crystal  space group  method  remark  result
1L-PtSSe/1L-PtTe₂  -  HSE06 with r2SCAN's spin-orbit shift  -  calculated band gap of the bottom layer 0.646 eV; calculated band gap of the top layer 2.11 eV
Al0.0625Ga0.9375P0.625Sb0.375/AlAs on GaAs(001)  -  HSE06 + SOC  -  CBO (second layer − the first layer) -0.290 eV; VBO (first layer − the second layer) 0.852 eV; calculated band gap of the first layer 1.41 eV; calculated band gap of the second layer 1.97 eV
Fm-3m Pd(111) on Pmn21 AgCd2GaS4(100)  -  r2SCAN+rVV10  this method failed a lab check: work of separation  separation work 1.55 J m-2
WSe₂(0001) [P6₃/mmc] covered by TmOI(001) [P4/nmm]  -  r2SCAN+rVV10 with HSE06 band edges  4f levels left out  VBO (film − the substrate) -1.64 eV; CBO (film − the substrate) 0.958 eV
Tb(101̄1) [P6₃/mmc]/TiSi(001) [Pnma] interface  -  r2SCAN+rVV10  -  separation work 2.96 J m-2; smallest cross-interface atomic separation 2.82 Å; ΔΦ (film relative to the substrate) -0.743 eV
C2/c Ta2O5(100) on Cm ScAl3N4(010) [wurtzite (11-20)]  -  r2SCAN+rVV10 with HSE06 band edges  -  VBO (film − the substrate) -0.657 eV; CBO (film − the substrate) -1.01 eV
Cu(111) [Fm3̄m]/BaF₂(111) [Fm3̄m] interface  -  r2SCAN+rVV10  -  smallest cross-interface atomic separation 2.22 Å; interface dipole Δ 1.56 eV
ScAl₃(110) [Pm3̄m]/Lu₂Sn₂O₇(110) [Fd3̄m] interface  -  r2SCAN+rVV10  -  smallest cross-interface atomic separation 1.79 Å; interface dipole Δ -0.204 eV
Fm-3m Ag(110) on R-3m KLaS2(10-14), fit 3  -  r2SCAN+rVV10 with HSE06 band edges  this method failed a lab check: a barrier's change between two metals on one substrate  n-type Schottky barrier height 0.857 eV; p-type Schottky barrier height 2.59 eV
Bi₁₂GeO₂₀(100) [I23] covered by BeO(112̄0) [P6₃mc]  -  r2SCAN+rVV10 with HSE06 band edges  -  VBO (film − the substrate) -1.07 eV; CBO (film − the substrate) 5.16 eV
CsH(100) [Fm3̄m]/BaAgP(101̄0) [P6₃/mmc] interface  -  r2SCAN+rVV10  -  separation work 0.705 J m-2; smallest cross-interface atomic separation 1.80 Å; interface dipole Δ -3.00 eV
Nb₂O₅(100) [C2/c]/Sr₃P₂O₈(0001) [R3̄m] interface  -  r2SCAN+rVV10  -  separation work 0.571 J m-2; smallest cross-interface atomic separation 2.67 Å; interface dipole Δ 0.710 eV
P3121 AlAsO4(0001) on P63/mmc WSe2(0001)  -  r2SCAN+rVV10  -  separation work 0.290 J m-2; smallest cross-interface atomic separation 2.92 Å; interface dipole Δ 0.380 eV
MgF₂(100) [P4₂/mnm] covered by Zn₂V₂O₇(111) [C2/m]  -  r2SCAN+rVV10 with HSE06 band edges  -  VBO (film − the substrate) 2.94 eV; CBO (film − the substrate) -3.24 eV
Ta(110) [Im3̄m] on top of BaGeO₃(001) [P2₁2₁2₁], fit 2  -  r2SCAN+rVV10 with HSE06 band edges  this method failed a lab check: a barrier's change between two metals on one substrate  n-type Schottky barrier height 0.300 eV; p-type Schottky barrier height 5.21 eV
GaAs/Al₀.₃₇₅Ga₀.₆₂₅As₀.₃₁₂₅P₀.₆₈₇₅ on a (001) GaAs substrate  -  HSE06 + SOC  -  CBO (second layer − the first layer) 0.0912 eV; VBO (first layer − the second layer) 0.408 eV; calculated band gap of the first layer 1.30 eV; calculated band gap of the second layer 1.80 eV
Hf(101̄0) [P6₃/mmc] on top of BN(0001) [P6₃/mmc]  -  r2SCAN+rVV10 with HSE06 band edges  this method failed a lab check: a barrier's change between two metals on one substrate  n-type Schottky barrier height 1.98 eV; p-type Schottky barrier height 3.54 eV
ordered LiTa₀.₂₅Nb₀.₇₅O₃  R3, no. 146  r²SCAN  -  bulk modulus K 121 GPa
LaRu₂(100) [Fd3̄m]/Gd₃NbO₇(010) [Cmcm] interface  -  r2SCAN+rVV10  this method failed a lab check: work of separation  separation work 1.95 J m-2
Mo₃Ga(110) [Pm3̄n] on top of BaTiO₃(112̄0) [R3m]  -  r2SCAN+rVV10 with HSE06 band edges  this method failed a lab check: a barrier's change between two metals on one substrate  n-type Schottky barrier height 0.226 eV; p-type Schottky barrier height 3.44 eV
Sc on InAs(001)  -  r²SCAN  -  energy per unit interface area -2.67 J m-2
YB₆(110) [Pm3̄m]/CuInS₂(110) [I4̄2d] interface  -  r2SCAN+rVV10  this method failed a lab check: work of separation  separation work 1.78 J m-2
AlN(0001)A [P6₃mc]/GaSe(0001) [P6̄m2] interface  -  r2SCAN+rVV10  -  separation work 0.973 J m-2; smallest cross-interface atomic separation 1.96 Å; interface dipole Δ -0.420 eV
F-43m GaAs(100) on P21/c La2Si2O7(001), fit 2  -  r2SCAN+rVV10 with HSE06 band edges  -  VBO (film − the substrate) 3.86 eV; CBO (film − the substrate) -1.79 eV
Au(111) on ZrN(001) (rock salt structure)  -  r2SCAN+rVV10  -  ideal work of separation (W_sep) 2.35 J m-2; W_adh (upper limit 2 × metal surface energy) 2.35 J m-2; Young's contact angle 22.6 deg; interfacial separation 2.65 Å
Ti(0001) [P6₃/mmc]/KGa₃(110) [I4̄m2] interface  -  r2SCAN+rVV10  -  smallest cross-interface atomic separation 2.65 Å; interface dipole Δ 1.71 eV
Bi₂SeS₂  R3̄m, no. 166  r2SCAN+D4  -  shear modulus of elasticity 19 GPa; Young's modulus of elasticity 48 GPa
ScAs(100) [Fm3̄m]/CaZrO₃(001) [Pnma] interface  -  r2SCAN+rVV10  -  smallest cross-interface atomic separation 2.02 Å; interface dipole Δ 1.28 eV
Cmc21 SrBi2Ta2O9(110) on I-42d CuGaSe2(101)  -  r2SCAN+rVV10 with HSE06 band edges  -  VBO (film − the substrate) -2.00 eV; CBO (film − the substrate) 0.375 eV
Y₃Zr₂N₄ (yttrium zirconium nitride)  P3̄m1, no. 164  r²SCAN  -  formation enthalpy -1.73 eV/atom
Ag(110) [Fm3̄m]/LaSb₅O₁₂(101̄4) [R3̄m] interface  -  r2SCAN+rVV10  -  smallest cross-interface atomic separation 2.27 Å; interface dipole Δ -0.888 eV
ZrIr₃(111) [Pm3̄m]/PtF₄(010) [Fdd2] interface, fit 2  -  r2SCAN+rVV10  -  smallest cross-interface atomic separation 1.93 Å; interface dipole Δ -4.08 eV